Calculations on tetragonal FePd2Cu (P4/mmm) (+1.5% uniaxial strain along [001]) with EAM (force field) (remark: without LO-TO splitting) yield a highest zone-center phonon frequency of 242 cm⁻¹.
Calculations on paramontroseite VO2 (+2.4% biaxial strain in the (010) plane, other dimensions held) with DFT-PBEsol (remark: without LO-TO splitting) yield a highest zone-center phonon frequency of 618 cm⁻¹. When unstrained VO2 (low-temperature phase, P21/c) is measured, the highest zone-centre phonon is 710 cm⁻¹ (infrared-active, E perpendicular to a_m, infrared spectroscopy).